First-principles data

Crystal, Case, Functional, Remark, Result
near-interface N-Si2 dangling bond in the Si₃N₄/Si(001) system, "0.0 Å into the Si from interface 2, total charge +1, reaction: among the atoms of N-H + H in a bond of the channel, a step that breaks Si-H and Si-H and forms Si-Si and N-H", r2SCAN meta-GGA, one path at one site in one model; the reactants have a lower arrangement; the same calculation in HSE06 missed its lab check, "energy of the initial state with respect to a lone neutral dangling bond, a free H₂ molecule and a hole at the Si VBM -1.52 eV"
"threefold-coordinated Si atom with one dangling bond and three Si neighbours, near the interface between SiO₂ and Si(001) (model no. 3)", "0.8 Å into the Si from interface 2, total charge +1, reaction: Si-H + H in a bond of the channel → bare Si + H2", HSE06 hybrid DFT, one path at one site in one model; the H2 is bound to the site; the reactants have a lower arrangement; this method missed its lab check, "energy of the initial state with respect to a lone neutral dangling bond, a free H₂ molecule and a hole at the Si VBM -0.34 eV"
"near-interface Si dangling bond (back bonds: 2 Si, 1 O) in a HfO₂/SiO₂/Si(001) stack", "0.5 Å into the Si from interface 4, the lower (001) face of Si against SiO2, total charge +1, reaction: Si-H + H in a bond of the channel → bare Si + H2", HISS, one path at one site in one model; the same calculation in HSE06 missed its lab check, "energy of the initial state with respect to a lone neutral dangling bond, a free H₂ molecule and a hole at the Si VBM -0.97 eV; transition state (TS) energy with the noninteracting neutral dangling bond, H₂ gas molecule and Si valence-band-edge hole as the reference 0.43 eV; final-state energy relative to the isolated neutral dangling bond, gas-phase H₂ and a hole at the Si VBM -0.50 eV"
trivalent Si center back-bonded to two N atoms and one O atom near the Si(001)/Si₂N₂O interface, "3.5 Å into the amorphous Si2N2O from interface 1, total charge +1, reaction: among the atoms of Si-H + H on an anion, a step that breaks O-H and forms H-H", r2SCAN meta-GGA, one path at one site in one model; the H2 is bound to the site; not checked against measurements, "energy of the initial state with respect to a lone neutral dangling bond, a free H₂ molecule and a hole at the Si VBM -0.22 eV"
trivalent Si center back-bonded to two N atoms and one O atom near the Si(001)/Si₄O₅N₂ interface, "1.9 Å into the amorphous Si4O5N2 from interface 1, total charge +1, reaction: Si-H + H on an anion → bare Si + H2", r2SCAN meta-GGA, one path at one site in one model; the bonds that change differ from those named; the reactants have a lower arrangement; not checked against measurements, "energy of the initial state with respect to a lone neutral dangling bond, a free H₂ molecule and a hole at the Si VBM -0.66 eV"